DFT results

Compound & Symmetry & System & Theory & Remark & Result \\
\hline
sodium lithium hydride NaLi$_3$H$_4$ & Pmmm & +1.5% (100) biaxial strain & mBJ & doubtful & hole mass (harmonic mean over directions) 1.633 m_e \\
CdZnSSe & Cm & +3% (010) biaxial strain & DFT-PBE & - & hole mass (harmonic mean over directions) 0.264 m_e; mean in-plane stress, positive in tension 2.769 GPa \\
magnesium tin zinc oxide MgSn$_3$Zn$_2$O$_6$ & P3m1 & - & DFT-PBE & - & hole mass (harmonic mean over directions) 1.419 m_e \\
Cs2KInI6 & Fm-3m & - & DFT-PBEsol & doubtful & hole mass (harmonic mean over directions) 1.105 m_e \\